First-principles data

[DFT-r2SCAN] FeB-type AgYb: (ρλ)_max (worst transport axis) = 22.0 ×10⁻¹⁶ Ω m²
[DFT-r2SCAN] Ge2Mg2Ni3 [Pmma]: (ρλ)_max (worst transport axis) = 30.3 ×10⁻¹⁶ Ω m²
[DFT-r2SCAN] FeVW [P4/nmm]: (ρλ)_max (worst transport axis) = 15.1 ×10⁻¹⁶ Ω m², spin polarization of the current = -12 %
[DFT-r2SCAN] CaLaO4Sr2 [P2/m]: (ρλ)_max (worst transport axis) = 26.0 ×10⁻¹⁶ Ω m²
[DFT-r2SCAN] Ag3Au6Zn [P2_1/m]: (ρλ)_max (worst transport axis) = 12.8 ×10⁻¹⁶ Ω m²
[DFT-r2SCAN] BaFeAl4 [Pmma]: (ρλ)_max (worst transport axis) = 64.3 ×10⁻¹⁶ Ω m²
[DFT-r2SCAN] Au2MgPt5 [I4/mmm]: (ρλ)_max (worst transport axis) = 29.6 ×10⁻¹⁶ Ω m²
[DFT-r2SCAN] TiVFeRu [P4mm]: (ρλ)_max (worst transport axis) = 12.0 ×10⁻¹⁶ Ω m², spin polarization of the current = 15 %
[DFT-r2SCAN] CGe3Pr5 [P6_3/mcm]: (ρλ)_max (worst transport axis) = 86.6 ×10⁻¹⁶ Ω m²
[DFT-r2SCAN] AlCTaTi [P-3m1]: (ρλ)_max (worst transport axis) = 106 ×10⁻¹⁶ Ω m²
[DFT-r2SCAN] Zr3V2Ga6 [Pmmn]: (ρλ)_max (worst transport axis) = 58.5 ×10⁻¹⁶ Ω m²
[DFT-r2SCAN] TiNb2Ga [P4/mmm]: (ρλ)_max (worst transport axis) = 13.7 ×10⁻¹⁶ Ω m²
[DFT-r2SCAN] Ga3IrLa3Si2 [P-62m]: (ρλ)_max (worst transport axis) = 48.4 ×10⁻¹⁶ Ω m²
[DFT-r2SCAN] Au2SnSr5 [I4/mcm]: (ρλ)_max (worst transport axis) = 45.0 ×10⁻¹⁶ Ω m², spin polarization of the current = -6 %
[DFT-r2SCAN] La6NRh2 [P2_1/c]: (ρλ)_max (worst transport axis) = 46.1 ×10⁻¹⁶ Ω m², spin polarization of the current = -4 %
[DFT-r2SCAN] BaGa2InMg [I-4m2]: (ρλ)_max (worst transport axis) = 27.9 ×10⁻¹⁶ Ω m²
[DFT-r2SCAN] GaPt9Sc2 [P4/mmm]: (ρλ)_max (worst transport axis) = 15.2 ×10⁻¹⁶ Ω m²
[DFT-r2SCAN] LaFeGeN [P4/nmm]: (ρλ)_max (worst transport axis) = 59.7 ×10⁻¹⁶ Ω m², spin polarization of the current = 48 %
[DFT-r2SCAN] CrFe3Pd12 [P4/mmm]: (ρλ)_max (worst transport axis) = 20.5 ×10⁻¹⁶ Ω m², spin polarization of the current = 46 %
[DFT-r2SCAN] Y2AsP [P4/mmm]: (ρλ)_max (worst transport axis) = 134 ×10⁻¹⁶ Ω m²
[DFT-r2SCAN] Al3Ti4W [P4/mmm]: (ρλ)_max (worst transport axis) = 20.8 ×10⁻¹⁶ Ω m², spin polarization of the current = 16 %
[DFT-r2SCAN] Cu3LaSc [Cmcm]: (ρλ)_max (worst transport axis) = 21.5 ×10⁻¹⁶ Ω m²
[DFT-r2SCAN] Co6Fe6P7Y2 [P-6]: (ρλ)_max (worst transport axis) = 117 ×10⁻¹⁶ Ω m², spin polarization of the current = 16 %
[DFT-r2SCAN] LaNi2P4 [I4/mmm]: (ρλ)_max (worst transport axis) = 37.6 ×10⁻¹⁶ Ω m²